DFT results

According to DD-r2SCANH, CO2 [I-42d] has a DD-r2SCANH minimum direct gap minus fundamental gap of 0.25 eV. According to DD-r2SCANH with spin-orbit coupling, Na₅Sr₂Sb₃ [I4/mmm] has a DD-r2SCANH minimum direct gap minus fundamental gap of 0.00 eV. According to DD-r2SCANH, BN [P3112] has a DD-r2SCANH minimum direct gap minus fundamental gap of 0.31 eV. According to DD-r2SCANH with spin-orbit coupling, PbF2 [Fm-3m] has a DD-r2SCANH minimum direct gap minus fundamental gap of 0.13 eV. According to DD-r2SCANH with spin-orbit coupling, PdAu₂TiO₆ [C2/m] has a DD-r2SCANH minimum direct gap minus fundamental gap of 0.24 eV. According to DD-r2SCANH with spin-orbit coupling, Ba₃(AsO₄)₂ (barium arsenate) [R3̄m] has a DD-r2SCANH minimum direct gap minus fundamental gap of 0.21 eV. At the DD-r2SCANH level, SiS₂ (silicon disulfide) [Pmna] shows a DD-r2SCANH minimum direct gap minus fundamental gap of 0.10 eV. At the DD-r2SCANH with spin-orbit coupling level, BaTa₂O₃(AsO₄)₂ [R3̄c] shows a DD-r2SCANH minimum direct gap minus fundamental gap of 0.00 eV.